In₃Ga₅Se₆S₂ (space group P3m1, trigonal) (+2% biaxial strain in (0001), no Poisson relaxation) was studied in r2SCAN+D3(BJ), where its hole mass (harmonic mean over directions) equals 0.329 m_e, its energy relative to the unstrained cell equals 6.869 meV/atom and its mean in-plane stress, positive in tension equals 2.158 GPa.
sodium tetrafluoroantimonate (space group R3̄m, rhombohedral) was studied in PET-MAD-S 1.6 (machine-learned potential), where its shear modulus (Hill average) equals 27.92 GPa, its Young's modulus (Hill average) equals 71.81 GPa, its elastic constant C11 equals 114.7 GPa, its elastic constant C12 equals 50.42 GPa, its elastic constant C13 equals 34.29 GPa and its elastic constant C33 equals 64.52 GPa.
GaAlP₂ (space group P3m1, trigonal) (-2% uniaxial strain parallel to [112̄0]) was studied in r2SCAN, where its lowest optical phonon at the zone centre (negative if imaginary) equals 95.51 cm⁻¹, its mean electronic relative permittivity equals 8.305 and its long-wavelength refractive index (mean over directions) equals 2.882.
Cd3MgSe3Te (space group P3m1) (+1% uniaxial strain along [11-20]) was studied in HSE06@PBE, where its calculated band gap equals 1.42 eV.
Within GFN1-xTB (tight binding), CoNiSi₄ (space group P4/mmm, tetragonal) (+1% uniaxial strain parallel to [001]) is found to have an energy relative to the unstrained cell of 0.330 meV/atom and a uniaxial stress, positive in tension of 0.565 GPa.
Within r2SCAN, GaIn4P4As (space group R3m) is found to have a lowest optical phonon at the zone centre (negative if imaginary) of 37.17 cm⁻¹.
Within PBEsol, LaRu4P12 (space group Im-3) (-0.5% biaxial strain in the (001) plane) is found to have a calculated band gap of 0.00 eV. When unstrained LaRu4P12 (filled skutterudite, Im-3) is measured, the band gap is 0 eV (a metal, no gap).
Within HSE06@PBE, boron nitride (space group Fmm2, orthorhombic) is found to have a calculated band gap of 4.61 eV. In the lab, BN (hexagonal, P63/mmc) shows a band gap of 5.97 eV (bulk).
Fe₂Ni (space group P3̄m1, trigonal) (+1.5% biaxial strain in (101̄0), no Poisson relaxation) was studied in revPBE, where its density of states within about 0.2 eV of the Fermi level equals 1.168 states/eV per atom, its mean Fermi velocity equals 2.733 10⁵ m/s, its spin polarisation near the Fermi level equals -63.95 % and its largest spin moment on one atom equals 2.554 μB.
Pb2HfTiO6 (space group P4mm) (-0.5% uniaxial strain along [001]) was studied in PBEsol, where its mean transverse strain equals 0.126 %.
HgZnSTe (space group P3m1) was studied in PET-OMAD-S+D3(BJ) (machine-learned potential), where its lowest optical phonon at the zone centre (negative if imaginary) equals 14.69 cm⁻¹.
A 2D sheet of hafnium disulfide (uniaxial strain of +2% parallel to the shortest primitive vector) was studied in PBE, where its mean distance to the nearest neighbour equals 2.550 Å, its height between the outermost atoms equals 2.863 Å, its shortest distance from Hf to its first shell of neighbours equals 2.550 Å, its longest distance from Hf to its first shell of neighbours equals 2.569 Å and its transverse strain in the plane equals -0.377 %.
Within MACE-MPA-0 (machine-learned potential), BeZn₂ (space group Amm2, orthorhombic) (under biaxial strain of -0.5% in the (100) plane) is found to have a volume of 12.3 Å³ per atom.
Within PBEsol, HfZrTi₂Si₄ (space group Pm, monoclinic) (+3% [010] uniaxial strain, lateral dimensions fixed) is found to have an energy relative to the unstrained cell of 10.93 meV/atom and a uniaxial stress, positive in tension of 7.384 GPa.
TlGaSeTe (space group P-6m2) was studied in LDA, where its formation energy equals -0.24 eV per atom.
Within r2SCAN, groutite (HMnO₂) (from an orthorhombic Pmc2_1 starting model) (remark: not the ground state) is found to have a largest spin moment on one atom of 3.780 μB and an energy relative to the P21/c structure of 2.02 meV/atom.
Cr₄S₃Se₃ (space group R3, rhombohedral) was studied in SevenNet-l3i5 (machine-learned potential), where its volume equals 18.8 Å³ per atom.
Mg₂TiSiO₆ (space group R3, rhombohedral) (+2% uniaxial strain parallel to [0001]) was studied in PBE0, where its calculated band gap equals 5.89 eV.
BeZnSe2 (space group P3m1) was studied in PET-OMat-S+D3(BJ) (machine-learned potential), where its volume equals 19.6 Å³ per atom.
Within PBE+U, FeCrF₅ (space group P1̄, triclinic) is found to have a largest spin moment on one atom of 3.790 μB.
NbWSSe₃ (space group P3m1, trigonal) (under biaxial strain of +2% in the (0001) plane) was studied in r2SCAN+D3(BJ), where its strain normal to the (0001) plane equals -0.617 %.
InGa₅Te₆ (space group Cm, monoclinic) was studied in PET-MAD-S 1.6+D3(BJ) (machine-learned potential), where its volume equals 31.1 Å³ per atom.
HfNi₂Si₂ (space group I4/mmm, tetragonal) (+2% [001] uniaxial strain, lateral dimensions fixed) was studied in PW91, where its calculated band gap equals 0.00 eV.
zinc-blende SiGe (space group F-43m) (+3.38% shear strain between [110] and [001]) was studied in AM05, where its energy relative to the unstrained cell equals 5.445 meV/atom and its shear stress equals 2.333 GPa.
YGa₃N₄ (space group Cmmm, orthorhombic) was studied in r2SCAN+rVV10 (remark: doubtful), where its density of states within about 0.2 eV of the Fermi level equals 0.023 states/eV per atom.
Pd₂InBi (space group Pmn2₁, orthorhombic) was studied in r2SCAN, where its density of states within about 0.2 eV of the Fermi level equals 0.412 states/eV per atom.
W₂SSe₃ (space group P3m1, trigonal) (-0.5% uniaxial strain parallel to [11̄00]) was studied in HSE06@PBE, where its calculated band gap equals 1.22 eV.
MoRuSi (space group F-43m) was studied in MACE-MPA-0 (machine-learned potential), where its longitudinal speed of sound in a polycrystal equals 6.591 km/s, its transverse speed of sound in a polycrystal equals 3.178 km/s and its elastic Debye temperature equals 417.1 K.
In₂GaAlS₆ (space group P6̄m2, hexagonal) was studied in SevenNet-0 (machine-learned potential), where its volume equals 21.6 Å³ per atom.
K2TaSbO6 (space group Fm-3m) was studied in SevenNet-l3i5 (machine-learned potential) (remark: without LO-TO splitting), where its highest zone-center phonon equals 850 cm⁻¹.
Ag₂GaAlS₄ (space group Aem2, orthorhombic) was studied in HSE03, where its calculated band gap equals 1.30 eV.
Within r2SCAN, PbFe2SnO6 (space group P4/mmm) is found to have a density of states within about 0.2 eV of the Fermi level of 0.280 states/eV per atom and a largest spin moment on one atom of 3.174 μB.